Calculated properties

NbMoSi<sub>4</sub> (F222, orthorhombic) (wavelength: 1550, thickness: 10) was studied in PBEsol, from the optical spectrum, where its intraband plasma frequency equals 2.88 eV.

Within r²SCAN, from the optical spectrum, Li<sub>6</sub>Hg (R-3, rhombohedral) is found to have an intraband plasma frequency of 5.67 eV.

Na7Pd4As (P3m1) was studied in r²SCAN, from the optical spectrum, where its intraband plasma frequency equals 2.78 eV.

Within PBEsol, from the optical spectrum, PdPt<sub>2</sub>Ga<sub>6</sub> (P-3m1, trigonal) (wavelength: 633, thickness: 10) is found to have an intraband plasma frequency of 7.66 eV.

Within r²SCAN, from the optical spectrum, ordered Sr<sub>0.5</sub>Ca<sub>0.5</sub>Cu (P6<sub>3</sub>mc, hexagonal) is found to have an intraband plasma frequency of 4.25 eV.

SrCd2Al2 (I4/mmm) was studied in r²SCAN+rVV10, from the optical spectrum, where its intraband plasma frequency equals 5.81 eV.

MgCoB (Pnma, orthorhombic) was studied in r²SCAN, from the optical spectrum, where its intraband plasma frequency equals 1.57 eV.

Within PBEsol, from the optical spectrum, Y<sub>2</sub>Pd<sub>6</sub>B (Fm-3m, cubic) (wavelength: 633, thickness: 10) is found to have an intraband plasma frequency of 1.97 eV.

Within r²SCAN, from the optical spectrum, Li2Mg4Hf9N14 (P-3m1) (wavelength: 633, thickness: 10) is found to have an intraband plasma frequency of 3.58 eV.

Within r²SCAN, from the optical spectrum, CaTl<sub>2</sub>Pb (P4/mmm, tetragonal) is found to have an intraband plasma frequency of 7.29 eV.

ScRuB2 (Pnma) (wavelength: 633, thickness: 10) was studied in r²SCAN, from the optical spectrum, where its intraband plasma frequency equals 2.09 eV.

Within r²SCAN+rVV10, from the optical spectrum, MgInN (P4/nmm, tetragonal) is found to have an intraband plasma frequency of 4.85 eV.

Within r²SCAN, from the optical spectrum, Li<sub>2</sub>IrPt (Imm2, orthorhombic) (wavelength: 633, thickness: 10) is found to have an intraband plasma frequency of 6.32 eV.

Within PBE, from the optical spectrum, ThSbTe (Immm) (wavelength: 633, thickness: 10) is found to have an intraband plasma frequency of 1.59 eV.

Within r²SCAN, from the optical spectrum, Sr<sub>2</sub>Pt<sub>2</sub>Cd (Immm, orthorhombic) is found to have an intraband plasma frequency of 4.66 eV.

SrY<sub>4</sub>Se<sub>5</sub> (R-3m, rhombohedral) was studied in r²SCAN+rVV10, from the optical spectrum, where its intraband plasma frequency equals 3.99 eV.

Au<sub>2</sub>Sb<sub>4</sub>Te<sub>3</sub> (P-3m1, trigonal) (wavelength: 633, thickness: 10) was studied in PBEsol, from the optical spectrum, where its intraband plasma frequency equals 6.23 eV.

Ta<sub>2</sub>CrB<sub>6</sub> (P6/mmm, hexagonal) (wavelength: 633, thickness: 10) was studied in PBEsol, from the optical spectrum, where its intraband plasma frequency equals 5.79 eV.

Within PBE, from the optical spectrum, ordered Na<sub>0.5</sub>Li<sub>0.5</sub>In (F-43m, cubic) (wavelength: 633, thickness: 10) is found to have an intraband plasma frequency of 3.82 eV.

Within r²SCAN, from the optical spectrum, TiMoTc<sub>2</sub> (Fm-3m, cubic) is found to have an intraband plasma frequency of 4.18 eV.

Within r²SCAN, from the optical spectrum, Ba2Pd4Sb2Te (P-3m1) is found to have an intraband plasma frequency of 3.25 eV.

NaNb2S4 (P2/m) (wavelength: 633, thickness: 10) was studied in r²SCAN, from the optical spectrum, where its intraband plasma frequency equals 3.64 eV.

Within r²SCAN, from the optical spectrum, L12 ScAl<sub>3</sub> (Pm-3m, cubic) is found to have an intraband plasma frequency of 5.91 eV.

alpha-ThNi<sub>2</sub>P<sub>2</sub> was studied in r²SCAN, from the optical spectrum, where its intraband plasma frequency equals 2.69 eV.

ScSn (I4<sub>1</sub>/amd, tetragonal) was studied in r²SCAN, from the optical spectrum, where its intraband plasma frequency equals 3.11 eV.

Within PBEsol, from the optical spectrum, Lu<sub>2</sub>Rh<sub>3</sub>Pt (R-3m, rhombohedral) (wavelength: 633, thickness: 10) is found to have an intraband plasma frequency of 3.84 eV.

NaB<sub>2</sub>P<sub>2</sub> (P-3m1, trigonal) was studied in r²SCAN, from the optical spectrum, where its intraband plasma frequency equals 3.16 eV.

Ba<sub>3</sub>N<sub>4</sub> (C2, monoclinic) was studied in r²SCAN+rVV10, from the optical spectrum, where its intraband plasma frequency equals 3.66 eV.

KZr<sub>3</sub>C<sub>2</sub>O<sub>2</sub> (R-3m, rhombohedral) (wavelength: 633, thickness: 10) was studied in r²SCAN, from the optical spectrum, where its intraband plasma frequency equals 3.78 eV.

Within r²SCAN, from the optical spectrum, Sc<sub>2</sub>PdAu (Fm-3m, cubic) is found to have an intraband plasma frequency of 6.21 eV.

Within r²SCAN, from the optical spectrum, YPt<sub>2</sub>Sn (P6<sub>3</sub>/mmc, hexagonal) is found to have an intraband plasma frequency of 4.79 eV.

Zr2NBr2 (P-3m1) was studied in r²SCAN, from the optical spectrum, where its intraband plasma frequency equals 3.91 eV.